Simulation summary

O vacancy with 2 of its neighboring O swapped for 2 N, near the a-SiO2/a-InGaZnO4 interface, 3.3 Å into the amorphous InGaZnO4 from interface 1 by r2SCAN (remark: one site in one model; one charge is only metastable; the glass itself may hold the carrier; includes a wider rearrangement of the stack; the same calculation in HSE06 missed its lab check) => E(+3/+2) − E_V, with E_V of amorphous InGaZnO4 2.00 eV